First-principles data

| Crystal | Symmetry | System | Functional | Lowest optical phonon at the zone centre (negative if imaginary) [cm⁻¹] |
|---|---|---|---|---|
| δ-tungsten monocarbide | - | - | LDA | 603.7 |
| N2TaV | Pmm2 | - | PBE | 236.2 |
| PtSe4Sn | P-3m1 | - | rVV10 | 27.55 |
| Sb2SeTe2 | - | 2D sheet, isotropic in-plane strain of +3.6% | PBEsol | 47.96 |
| RuIrGeSi | P4mm | - | MACE-MPA-0 (machine-learned potential) | 30.69 |
| Ti2CdPb | Pmmm | +1.5% biaxial strain in the (001) plane, other dimensions held | PBE | 60.44 |
| Na2LiF3 | P-3m1 | -1% biaxial strain in the (0001) plane | PBEsol+D3(BJ) | 148.5 |
| lithium tetrathiophosphate (Li3PS4) | I-42m | uniaxial strain ε = +2% along [110] | r²SCAN | 103.7 |
| Cu4P10Si | R3m | - | MACE-MPA-0 (machine-learned potential) | 85.34 |
| Ga2GeMgN4 | Pmm2 | (001) biaxial strain, ε = +2% | PET-MAD-S 1.6 (machine-learned potential) | 150.4 |
| Br6CaLaNa | P312 | - | PBE | 33.96 |
| AlBi3In2 | P3m1 | - | PBE | 21.59 |
| Ga2SeS | - | sheet | PBEsol+D3(BJ)-ATM+SOC | 60.56 |
| HfMoN2 | P-6m2 | - | PBEsol | 95.41 |
| ordered W0.5Mo0.5Se2 | Pmma | - | PBE+D3(BJ) | 28.00 |
| NiCoB2 | P21/m | - | PET-OMat-S (machine-learned potential) | 187.5 |
| ordered In0.25Ga0.75P | R3m | (0001) biaxial strain, ε = -3% | PBEsol | 49.60 |
| HfO6Sr2Zr | I4/m | - | LDA | -83.77 |
| ordered CdS0.5Te0.5 | P-4m2 | (110) biaxial strain, ε = +0.5% | PET-OMat-S (machine-learned potential) | 41.96 |
| NaZn2 | Fd-3m | pressurized to 2.5 GPa | PET-OMat-S (machine-learned potential) | 102.7 |
| ordered Cd0.5Zn0.5Te | P3m1 | (0001) biaxial strain, ε = +1% | BLYP | 38.06 |
| ordered Na0.75Li0.25S | P-3m1 | - | LDA | 40.57 |
| In2PAs | P-4m2 | at 2 GPa | PBE | 56.67 |
| AlBi2CuZn | Pmmm | - | PBE+D3(BJ) | -112.6 |